Calculated properties

Compound  Space group  Case  Method  Remark  Length of the most compressed B-As bond, As core [Å]  Largest B–As bond distance at the As core [Å]  As–As bond distance in the As core [Å]
BAs  F-43m  non-dissociated 60° dislocation, Burgers vector 1/2⟨110⟩, line along ⟨110⟩, glide plane (111), core structure: glide set, with a 5/7 ring and a single period, dipole array with cores 17 Å apart  r²SCAN  not checked against measurements; the cell has little or no gap, so it may not be converged  1.99  2.39  2.44